DFT results

crystal & space group & functional & VRH shear modulus G [GPa] & Hill-averaged Young's modulus [GPa] & C11 [GPa] & C12 [GPa] & C44 [GPa] & maximum phonon frequency at Γ (simulation cell) [cm^-1] \\
\hline
Ca₂NF & Fd3̄m, #227 & PET-MAD-S 1.6 (machine-learned potential) & 51.85 & 125.8 & 130.4 & 44.65 & 58.88 & 536.6 \\